Crystal & Space group & System & Functional & Remark & E_f [eV] & experiment \\
\hline
orthorhombic IrCoCu2Al4 & Cmm2 & neutral point defect Ir_Cu, 32-atom cell, chemical potentials of the pure elements & r2SCAN & - & -0.45 & - \\
SnScSbTe4 & - & neutral Te vacancy (next to 3 Sb) in a sheet, 28-atom cell, from the pure elements & PBE & doubtful: it includes the strain energy of another functional's geometry & 1.34 & - \\
trigonal gallium antimonide & P3m1 & neutral point defect Ga_Sb, 36-atom simulation cell, Sb-rich chemical potentials & PET-OMAD-S (machine-learned potential) & - & 1.43 & - \\
orthorhombic GeSiO4 & Pmmm & neutral point defect V_Si (site 1 of 2), 36-atom cell, chemical potentials of the pure elements & PBEsol & - & 14.26 & - \\
1T-hafnium diselenide & P-3m1 & neutral point defect H_i, in-plane strain: +0.8% biaxial, plane: (0001), cell size: 27 atoms, μ_Hf at the Hf-rich limit & PBE+D3(BJ) & doubtful & 0.90 & - \\
diamond-cubic Ge & Fd-3m & neutral Ge vacancy, 32-atom cell, from the pure elements & GFN1-xTB (tight binding) & doubtful: it includes the strain energy of another functional's geometry & 0.58 & Ge (Fd-3m): vacancy formation energy 2.01 eV (from quenched-in thermal acceptors, quenching and annealing) \\
Y2Sc2InN5 & Cm & neutral In-on-Sc antisite (site 1 of 2), 30-atom cell, from the pure elements & PBE & doubtful: it includes the strain energy of another functional's geometry & 4.40 & - \\
shandite Co3Sn2S2 & - & neutral point defect V_S, 28-atom cell, chemical potentials of the pure elements & MACE-MPA-0 (machine-learned potential) & - & 2.30 & - \\
CdHgSe2 & P3m1 & neutral Hg-on-Cd antisite, 36-atom cell, from the pure elements & PBE & - & 0.85 & - \\
trigonal PdTeSe & P3m1 & neutral point defect Pd_Se, 27-atom cell, chemical potentials of the pure elements & r2SCAN & doubtful: it includes the strain energy of another functional's geometry & -0.03 & - \\
ScCu2InO4 & P-3m1 & neutral In-on-Cu antisite, 32-atom cell, from the pure elements & RPBE & doubtful: it includes the strain energy of another functional's geometry & 1.19 & - \\
tetragonal SnSi4C5 & I-4m2 & neutral point defect V_C (site 3 of 3), 50-atom cell, chemical potentials of the pure elements & PBE+D3(BJ) & doubtful: it includes the strain energy of another functional's geometry & 1.53 & - \\